Calculated properties

## Pb6B10O21 [P-1, #2], Be incorporated on the B sublattice (BeB), Wyckoff position 2i (0.44, 0.57, 0.8)
r2SCAN with HSE06 band edges results
remark: further charges may be stable
transition level above valence band (0/-1): 0.94 eV
transition level below conduction band (0/-1): 3.42 eV

## Ba4YPt3O12(010) [C2/m, #12], terminated by 2 O over 2 O and Ba4YPt3O4
r²SCAN results
tensile surface stress averaged over directions: -0.4 N/m

## sphalerite zinc(II) selenide, N–vacancy defect pair (NSe–VSe)
HSE06 results
metastable transition level above valence band (+1/0): 2.20 eV
metastable transition level below conduction band (+1/0): 0.22 eV
metastable transition level above valence band (0/-1): 1.19 eV
metastable transition level below conduction band (0/-1): 1.23 eV

## YAG (yttrium aluminum garnet) [Ia-3d, #230], N incorporated on the O sublattice (NO), defect formation energy minimized over growth conditions
r2SCAN with HSE06 band edges results
formation energy with Fermi level at valence band top (charge +3): -1.35 eV
formation energy with Fermi level at valence band top (charge +2): -0.69 eV
formation energy with Fermi level at valence band top (charge 0): 2.41 eV
formation energy with Fermi level at valence band top (charge -1): 5.26 eV

## HfGeSe4 [Cmc21, #36]
r2SCAN+rVV10 results
layer electron affinity: 3.96 eV
layer thickness between outermost nuclei: 6.92 Å
layer strain when freed: -0.3 %
layer spacing in the crystal: 7.56 Å
shortest contact between layers: 3.60 Å

## tungsten telluride [P-6m2, #187]
r2SCAN+rVV10 results
layer electron affinity: 3.70 eV
layer thickness between outermost nuclei: 3.60 Å
layer strain when freed: -0.2 %
layer spacing in the crystal: 7.23 Å
shortest contact between layers: 4.10 Å

## Y5Pd2In4(010) [Pbam, #55], terminated by In over Y
r²SCAN results
work function: 3.8 eV

## diamond-cubic Ge [Fd-3m], Ge vacancy
r2SCAN with HSE06 band edges results
remark: In silicon so small a cell misses the pairing of the vacancy's bonds, so +1 comes out stable, which it isn't, and in r2SCAN the levels were 0.4 eV off
transition level above valence band (0/-1): 0.14 eV
transition level below conduction band (0/-1): 0.63 eV
transition level above valence band (-1/-2): 0.31 eV
transition level below conduction band (-1/-2): 0.46 eV
transition level above valence band (-2/-3): 0.42 eV
transition level below conduction band (-2/-3): 0.34 eV

## La5O2NS4 [C2/m], N vacancy
DD-RSH-CAM results
remark: further charges may be stable
transition level above valence band (+3/+2): 1.35 eV
transition level below conduction band (+3/+2): 1.31 eV
transition level above valence band (+2/+1): 2.19 eV
transition level below conduction band (+2/+1): 0.47 eV

## TlBiTe2 [R-3m], Bi on Tl's site, in the growth that favours it most
r2SCAN+rVV10 with HSE06 band edges results
remark: further charges may be stable
formation energy with Fermi level in mid gap: 0.43 eV

## AgCu2NbSe4 [P-42m, #111], vanadium incorporated on the Nb sublattice
r2SCAN+rVV10 with HSE06 band edges results
zero phonon line (hole capture at charge -1): 1.68 eV
relaxation energy (hole capture at charge -1): 0.09 eV
mean phonon energy (hole capture at charge -1): 27 meV
lower bound on the Huang Rhys factor (hole capture at charge -1): 3.5
classical barrier to nonradiative capture (hole capture at charge -1): 6.69 eV
emission peak if radiative (hole capture at charge -1): 1.58 eV

## hafnium dioxide [Pca21, #29], Sr–H defect pair (Sr_Hf–H_i)
HSE06 results
remark: the host may rearrange around Sr_Hf–H_i(+1)
net spin moment (charge +1): 0 μB